Simulation summary

[PBEsol] Pb5SeTe4(110) slab (I4/mmm, tetragonal), slab thickness = 6.4 Å: mean distance to the nearest neighbour = 2.966 Å, distance between the film's outermost nuclei = 3.317 Å, shortest distance between two atoms = 2.787 Å